First-principles data

When the reaction C-H* + RuO4 → C-(RuO4·H)* at a full inhibitor layer of octylphosphonic acid (bound by OctPO3H2 + OH* → PC8H18O3* + H2O; 0.7 per nm²) on methylated a-SiO2 (SiOCH model) with 2.8 Si-CH3 and 1.4 OH per nm² (1.45 nm² supercell, gas pressure 10 Pa) is calculated with transition-state theory on ωB97M-V//r²SCAN+rVV10 (remark: not checked against measurements; an unconfirmed saddle; one patch of a glass that a learned potential made; the slab may have a lower form; with estimated vibrations), the log10(k/s⁻¹) from the adsorbed state at 250 °C is 0.9.